O in an interstitial position (O_i) in cubic CoSi (space group P2_13) (lowest-energy site, O coordinated by 2 Si and 2 Co, O from H2O with H2 as by-product) was studied in PBEsol on rescaled r²SCAN geometries (remark: not checked against measurements), where its solution energy (without zero-point energy) equals 3.81 eV and its solution energy (with zero-point energy from r2SCAN) equals 3.63 eV. Within LAK + defect scattering theory, antisite Ti on the Al sublattice (Ti_Al) in tetragonal Al3Ti (space group I4/mmm) (Al 4d site, D0_22 structure) (remark: not checked against measurements) is found to have a residual resistivity in the dilute limit (averaged over directions) of 25.7 μΩ cm per at.%. Within rev-vdW-DF2//r²SCAN+rVV10, the β-Si3N4(0001) surface bearing 6.0 OH and 6.0 NH per nm², with adsorbed H2S (intact molecule, surface coverage 0.67 nm^-2) (remark: not checked against measurements; the surface is metastable, as it has a lower form) is found to have an adsorption energy (negative if bound) of -0.30 eV. Within HSE06 on r²SCAN geometries, an O atom (bonded to 2 In and 2 Zn at 1.91 to 2.27 Å) in amorphous In-Ga-Zn oxide (In:Ga:Zn = 1:1:2) (defect-free, quenched sample 2) (remark: such values missed their lab check; a learned potential made the glass) is found to have a quadrupole coupling C_Q of ¹⁷O of 2.28 MHz. Within PBEsol, the band of the bend of AsH bonded to three Al (the lower in wavenumber of 2 such; one mode per cell) at the reacting site after the step AsH2C(CH3)3(g) → AsHC(CH3)3* + H* (at two bonded surface atoms (bare Al and bare As)) on clean AlAs(110) (1.4 nm² surface cell) (remark: not checked against measurements; the product may have lower forms) is found to have an infrared intensity (per cell, field normal to the surface) of 0.0 km/mol. The reaction SiH3* + H* → SiH4(g) (recombinative desorption) at an adatom and the nearest rest atom (N-SiH3 and Ga-H) on otherwise H-terminated GaN(0001)-(2×2) with N adatoms (1.05 nm² supercell) was studied in r²SCAN+rVV10 (remark: not checked against measurements), where its reaction energy (to the separated products) equals 3.55 eV, its reaction energy (to the adsorbed products, before desorption) equals 3.01 eV and its desorption energy of the gaseous product equals 0.54 eV. An H atom (of a hydroxyl; nearest O at 1.019 and 1.60 Å; its O has Ga at 1.87 Å (which has 4 O), In at 2.24 Å (6 O)) at interstitial H (charge -1; as a hydroxyl; nearest metals Ga at 2.2 Å, Zn at 2.4 Å, In at 2.7 Å, Ga at 2.8 Å and Zn at 2.9 Å) in amorphous InGaZnO4 of low density (5.53 g/cm³) was studied in HSE06 on r²SCAN geometries (remark: such values missed their lab check, which had only other elements; a learned potential made the glass; metals trap two of the electrons, and in HSE06 such forms are almost never as stable as charge +1; includes a lasting rearrangement of the glass), where its quadrupole coupling C_Q of ²H equals 0.157 MHz and its field-gradient asymmetry η equals 0.16. cubic Si (space group Fd-3m) (compressive loading in the [100] direction, uniaxial stress state) was studied in r2SCAN, where its stiffness of the softest long-wavelength acoustic wave (at 16% compressive strain) equals 14.1 GPa. Within PBE0-D3(BJ)//ωB97X-D3(BJ), the gas-phase dissociative ionization e⁻ + SnMe(OH)3 → Sn(OH)3⁺ + CH3 + 2 e⁻ (remark: not checked against measurements) is found to have a thermochemical threshold energy at 0 K of 10.89 eV. Within r²SCAN+rVV10, an m-ZrO2 (111) slab in vacuum (P21/c, 5 cation layers) (H2O adsorbed on both faces, 6 per 49 Å² on each) (remark: not checked against measurements) is found to have a mean cation Bader charge in cation layer 1 (counted from the surface, mean of both faces) of 2.69 e, a mean cation Bader charge in cation layer 2 (counted from the surface, mean of both faces) of 2.67 e and a mean cation Bader charge in cation layer 3 (counted from the surface, mean of both faces) of 2.68 e. antiperovskite Sc3InC (space group Pm-3m) (r2SCAN structure) was studied in LAK (remark: its Fermi surface is small, so slight doping could change this greatly), where its ballistic conductance per area (across the (001) plane) equals 0.0432 ×10¹⁵ S/m², its ballistic conductance per area (across the (110) plane) equals 0.0391 ×10¹⁵ S/m² and its ballistic conductance per area (across the (111) plane) equals 0.0400 ×10¹⁵ S/m². Within rev-vdW-DF2, an ordered monolayer of the phosphonic acid C2H7O3P (R-PO(OH)2 → RPO3H* + ½ H2, R = ethyl) on clean TiN(100) (coverage 3.74 molecules nm⁻², 1 per surface cell) (remark: not checked against measurements) is found to have a reaction energy per molecule (from the uncoated surface and the gas, negative if favourable) of -3.15 eV, a reaction energy per area (from the uncoated surface and the gas, negative if favourable) of -11.8 eV/nm² and a work function of the uncoated surface of 3.20 eV. Within rev-vdW-DF2, a supported Cu cluster of 4 atoms on α-SiO2(101) (cristobalite) with 4.9 single SiOH/nm² (not reacted with the substrate) (remark: the same calculation in r2SCAN+rVV10 missed its lab check; the flat form isn't level) is found to have an energy of the heaped or upright form less the flat-lying form of 0.09 eV. Within harmonic transition-state theory on optB88-vdW//rev-vdW-DF2, the reaction Si3H8* → SiH3SiH2* + SiH3* on Si-terminated C54-TiSi2(111) precovered with 10.3 Cl per nm² (supercell area of 1.36 nm²) (remark: the same calculation in rev-vdW-DF2 missed its lab check on clean surfaces' barriers; the layer has a lower arrangement that the search missed; the saddle has no imaginary mode on a rigid slab; the surface itself rearranges; counts from the reactant's rearranged layer; the top may be too high, as its layer is in a higher form than the reactant's; may include a further rebuilding of the surface) is found to have a log10 of the reaction probability per collision from the gas (300 °C, if the layer doesn't block it) of -22.8. Within a collision-limit estimate on ωB97M(2)//PBE0-D3(BJ), the gas-phase reaction InMe2(OSiMe3) → InMe2 + OSiMe3 (remark: not checked against measurements) is found to have a log10 of an upper bound on the high-pressure rate constant in s⁻¹ (200 °C) of -27.0, a log10 of an upper bound on the high-pressure rate constant in s⁻¹ (300 °C) of -18.8 and a log10 of an upper bound on the high-pressure rate constant in s⁻¹ (400 °C) of -13.1. a single Ge adatom on bare Ge(100), with buckled dimers (p(2×2)) was studied in r²SCAN+rVV10 (remark: this method missed its lab check on barriers; a lower route may have been missed), where its hopping diffusion barrier in the easiest direction equals 0.537 eV and its hopping diffusion barrier in the second easiest direction equals 1.061 eV. Within r²SCAN with an RPA correction, the ISF lying in the (111) plane of cubic ZnS (space group F-43m) (remark: the same calculation in r2SCAN missed its lab check) is found to have a fault energy of 7.1 mJ/m². cubic rocksalt (B1) GaN with magnesium and hafnium substituting 16.7% and 16.7% of the cations, respectively (zero pressure, one Ga32Mg8Hf8N48 SQS) was studied in HSE06 on r²SCAN+rVV10 geometries (remark: this method missed its lab check), where its calculated band gap (counting any defect levels) equals 3.05 eV. the gas-phase dissociation SiH(OEt)3 → SiH(OEt)2 + OEt was studied in r²SCAN-D4//ωB97X-D3(BJ) (remark: not checked against measurements; a structure keeps a stray imaginary mode), where its bond dissociation energy at 0 K equals 4.84 eV. An N atom (in C2H6N; bonded to 2 C, and to Si of the surface) of reacted Ta(NMe2)5 (split into C8H24N4Ta (on Co and Si) and C2H6N (on Si)) on adsorbate-free (111) surface of CoSi2 with Si/Co/Si as its top three atomic layers (surface coverage 0.91 nm⁻²) was studied in r²SCAN on r²SCAN+rVV10 geometries (remark: other products may be lower), where its Bader charge of N (ground state) equals -1.51 e, its Bader charge of N (with the core hole, counting its charge) equals -1.33 e and its adsorbate's gain of Bader electrons with the core hole (which overstates the charge transfer) equals 0.50. Within rev-vdW-DF2//r²SCAN+rVV10, the reaction O-H* + SiMe3(NMe2) → O-SiMe3* + HNMe2 (first ligand exchange) on hexagonal wurtzite ZnO(0001) surface hydroxylated with 5.6 bridge-bonded OH per nm² (1.08 nm² supercell) (remark: not checked against measurements; a more strongly bound state lies off this path; the polar slab has an unscreened field) is found to have an adsorption energy before reaction (negative if bound) of -0.63 eV. Within PBE0-D3(BJ), the gas-phase reaction [InFCl2]2 → 2 InFCl2 is found to have a dissociation enthalpy at 298 K of 184.3 kJ/mol and a reaction entropy at 298 K and 1 bar of 192 J/(mol K). the Li–Pt pair (neutral atoms, isolated) (screened-to-unscreened ratio of the internuclear potential, for the lowest state found) was studied in scalar-relativistic r²SCAN (remark: not checked against measurements), where its screening function (0.125 Å apart) equals 0.358, its screening function (0.15 Å apart) equals 0.305, its screening function (0.2 Å apart) equals 0.225, its screening function (0.25 Å apart) equals 0.172, its screening function (0.3 Å apart) equals 0.135 and its screening function (0.35 Å apart) equals 0.108. A freestanding 0.78 nm (100) film of cubic Pt (space group Fm-3m) (thickness 4 ML, temperature 300 K, current direction [011]) was studied in PBEsol (remark: not checked against measurements), where its ballistic conductance per width equals 16.1 G₀/nm, its ballistic conductance per cross-sectional area equals 1.60 ×10¹⁵ S/m², its ratio to the bulk's ballistic conductance per area equals 0.746 and its ratio to the bulk's conductivity (at the same constant relaxation time) equals 0.516. Within PBEsol, interstitial Ti diffusion in beta-SiC (path: the lowest for long-range travel, charge +4) (remark: not checked against measurements) is found to have a lowest principal value of the saddle's elastic dipole less the ground state's orientation average (positive if it expands the crystal) of -15.7 eV, a middle principal value of the saddle's elastic dipole less the ground state's orientation average (positive if it expands the crystal) of 8.9 eV and a highest principal value of the saddle's elastic dipole less the ground state's orientation average (positive if it expands the crystal) of 8.9 eV. Within harmonic transition-state theory on RPBE//rev-vdW-DF2, *AlF2I → *AlFI + *F on the Al/Ni-terminated NiAl(110) facet is found to have a log10 of the backward rate constant in s⁻¹ (300 °C, per site at unit coverages) of 12.0 and a log10 of the reaction probability per collision from the gas (300 °C) of -0.5. Within r2SCAN, an O atom (bonded to 1 Ga and 3 Zn at 1.84 to 2.12 Å) in amorphous gallium-zinc oxide (1:2 Ga:Zn) (defect-free quenched configuration #2) (remark: such values missed their lab check; a learned potential made the glass) is found to have a quadrupole coupling C_Q of ¹⁷O of -4.27 MHz and a field-gradient asymmetry η of 0.32. Within HSE06, a missing O atom near the interface of Al2O3 with 4H-SiC(0001) (3.4 Å inside the a-Al2O3 layer, measured from interface 1 with the Si-face (0001) of 4H-SiC, site bonded to 3 Al atoms) (remark: one site in one model; one charge is only metastable; includes a wider rearrangement of the stack; not converged with the cell's size; a lower structure may be missing; this method missed its lab check; includes rebonding) is found to have a vertical level above valence band of 4H-SiC (charge +1 to +2) of -0.13 eV, a relaxation energy after the vertical transition (charge +1 to +2) of 3.33 eV and a mass-weighted displacement ΔQ between the charge states (+2/+1) of 16.7 amu^½ Å. Within r²SCAN + Landauer transport, iridium on the aluminum sublattice at the asymmetric Σ75 boundary between (3 -4 0) and (2 -11 10) grains of CsCl-type IrAl misoriented by 52.2° (2.98 antisite defects per nm², lowest-energy structure found) (remark: this method missed its lab check on pure metals' clean boundaries; includes any change in the boundary's own structure; may not be converged) is found to have a specific resistance added to the clean boundary's of -1.21 fΩ m². Within r²SCAN with HSE06 band edges, Mo at the Al position (Mo_Al) in rhombohedral AlF3 (under the most favourable growth conditions for the dopant, Δμ_Mo = 0 eV and Δμ_Al = -5.07 eV relative to the elemental phases) (remark: an unsure finite-size correction; not checked against measurements) is found to have a formation energy with Fermi level at valence band top (charge +3) of -7.27 eV and a formation energy with Fermi level at valence band top (charge +2) of -6.47 eV. An O vacancy (charge +1; the missing O was bonded to 1 Ga and 2 Zn; nearest metals Ga at 1.8 Å, Zn at 2.0 Å, Zn at 2.2 Å, In at 2.9 Å and Ga at 3.4 Å) in In-Ga-Zn oxide (amorphous, 5:1:3 metal atomic ratio) was studied in r2SCAN (remark: not checked against measurements; a learned potential made the glass; this form is never the stable one in HSE06), where its standard deviation of the whole ESR pattern from In, Ga and H hyperfine splittings equals 37.2 mT, its standard deviation of the whole ESR pattern from In, Ga and H hyperfine splittings (without the nucleus that adds most) equals 8.8 mT and its participation ratio of the spin (as a share of a cell of about 170 atoms) equals 0.066. Within RPBE + dilute-defect thermodynamics, an Al-site vacancy (V_Al) in orthorhombic Al3Ni (space group Pnma) (site symmetry .m., mult. 4) (remark: the same calculation in r2SCAN missed its lab check on diffusion in compounds) is found to have an effective (Arrhenius) formation energy at 300 °C (stoichiometric crystal) of 1.35 eV, an effective (Arrhenius) formation energy at 300 °C (0.2 at.% excess Al) of 1.68 eV and an effective (Arrhenius) formation energy at 300 °C (0.2 at.% excess Ni) of 1.11 eV.